Computed values

r²SCAN with HSE06 band edges predicts that Y vacancy in Y4Ga2O9 (space group P21/c) (site 4e at 0.41 0.63 0.06) (remark: further charges may be stable) has a zero phonon line (electron capture at charge -2) of 3.40 eV, a relaxation energy (electron capture at charge -2) of 1.27 eV, a mean phonon energy (electron capture at charge -2) of 46 meV, a lower bound on the Huang Rhys factor (electron capture at charge -2) of 27.8, a classical barrier to nonradiative capture (electron capture at charge -2) of 0.89 eV and an emission peak if radiative (electron capture at charge -2) of 2.13 eV.
r2SCAN meta-GGA predicts that a (101̄0)-oriented surface of hexagonal AuEuAs (space group No. 194) (outermost layer half a plane of Eu, subsurface AuAs) has an outer atoms move out from slab middle (Eu) of -0.39 Å.
r²SCAN+rVV10 gives hole self-trapping in triclinic SnCsSe₃ (space group No. 2) a trapping energy of 0.16 eV, a level above valence band of 0.61 eV and a distortion energy of 0.45 eV.
r²SCAN+rVV10 with HSE06 band edges predicts that H at an interstitial site in triclinic Bi₂S₆O₂₁ (space group No. 2) (in the growth environment that most promotes this defect) has a formation energy with Fermi level in mid gap of 0.70 eV.